Computed values

DD-PBE0 on HSE06 geometries gives the boron-aluminum pair (BSi–AlSi) in diamond cubic silicon (charge -1, spin 1/2, about C3v symmetry, nucleus: Si with 4 Si at 2.36 to 2.37 Å, 6.44 Å from the atom with the most spin, mean of 3 alike) (remark: probably depends on the cell's size) a net spin on the atom (in its Voronoi cell) of 0.011 electrons. DD-PBE0 on HSE06 geometries gives the carbon-carbon pair (CSi–CSi) in alpha-quartz silica (charge +1, spin 1/2, about C1 symmetry, nucleus: Si with 4 O at 1.61 Å, 4.11 Å from the atom with the most spin) a net spin on the atom (in its Voronoi cell) of 0.001 electrons. DD-PBE0 on HSE06 geometries predicts that a substitutional manganese impurity at the silicon site (MnSi) in 4H-silicon carbide (P6₃mc, No. 186) (4H polytype, charge -2, spin 5/2, on the hexagonal site of Si, about C3v symmetry, nucleus: Si with 4 C at 1.82 to 1.90 Å, 3.08 Å from the atom with the most spin, mean of 3 alike) has a net spin on the atom (in its Voronoi cell) of 0.021 electrons. r²SCAN on HSE06 geometries predicts that the nitrogen-nitrogen pair (NO–NO) in m-hafnium oxide (charge +1, spin 1/2, on the O site with 3 Hf at a mean 2.08 Å and the O site with 3 Hf at a mean 2.08 Å, about C1 symmetry, nucleus: N with 1 N at 1.36 Å and 3 Hf at 2.19 to 2.20 Å, part of the defect, 1.36 Å from the atom with the most spin) has a net spin on the atom (in its Voronoi cell) of 0.238 electrons. PBEsol on HSE06 geometries gives interstitial N in HfZrO4 (Pc) (polar orthorhombic phase, Hf and Zr in alternate (001) planes, charge +2, spin 1/2, about C1 symmetry, nucleus: Hf with 7 O at 2.07 to 2.30 Å, 3.09 Å from the atom with the most spin) a net spin on the atom (in its Voronoi cell) of 0.013 electrons. PBEsol on HSE06 geometries gives a fluorine interstitial (Fᵢ) in bixbyite indium oxide (Ia-3, No. 206) (charge 0, spin 1/2, about C1 symmetry, nucleus: F with 2 In at 2.12 to 2.17 Å and 1 O at 2.26 Å, part of the defect, 2.26 Å from the atom with the most spin) a net spin on the atom (in its Voronoi cell) of 0.103 electrons. HSE gives Si on Hf's site in HfSiO4 (I41/amd) (charge +2, spin 1, about C1 symmetry, nucleus: Si with 4 O at 1.57 to 1.67 Å, 3.29 Å from the atom with the most spin) (remark: a lower, rearranged state exists) a net spin on the atom (in its Voronoi cell) of -0.014 electrons, a net s spin on the atom (in its PAW sphere) of -0.003 electrons, a net p spin on the atom (in its PAW sphere) of -0.010 electrons and a net d spin on the atom (in its PAW sphere) of -0.004 electrons. HSE gives a substitutional phosphorus impurity at the oxygen site (PO) in sapphire (alumina) (charge 0, spin 1/2, about C2 symmetry, nucleus: P with 4 Al at 2.12 to 2.24 Å, part of the defect and with the most spin) a net spin on the atom (in its Voronoi cell) of 0.636 electrons, a net s spin on the atom (in its PAW sphere) of 0.012 electrons, a net p spin on the atom (in its PAW sphere) of 0.399 electrons and a net d spin on the atom (in its PAW sphere) of 0.004 electrons.